Calculations on rhombohedral FeCu2Al4(10-11) (R-3m, rhombohedral) (10.5 Å slab) with rMS-RPBEl (remark: doubtful: it includes the strain energy of another functional's geometry) yield an E_surf of 1.59 J m-2.
With DFT (LDA), we obtain for cubic VW3(110) (Fm-3m, cubic) (4.4 Å slab) an E_surf of 3.73 J m-2.
Calculations on orthorhombic Zr3Ni(110) (Cmcm, orthorhombic) (12.3 Å slab) with DFT-r2SCAN yield an E_surf of 1.93 J m-2.
With DFT-r2SCAN, we obtain for the (100) surface of ZrTiAs (I4/mmm) (5.6 Å film) an E_surf of 1.99 J m-2.